Calculated properties

We ran HSE06 hybrid DFT on interstitial Mg in ZnInGaO4 (space group R3m) (remark: further charges may be stable) and found that its transition level above valence band (+2/+1) is 2.92 eV, its transition level below conduction band (+2/+1) is 0.11 eV, its transition level above valence band (+1/0) is 3.00 eV and its transition level below conduction band (+1/0) is 0.03 eV.

When O vacancy in Sr5Ga6O14 (space group P21/c) (site 4e at 0.1 0.18 0.84) is calculated with DD-RSH-CAM (remark: further charges may be stable), the transition level above valence band (+2/0) is 4.20 eV and the transition level below conduction band (+2/0) is 2.43 eV.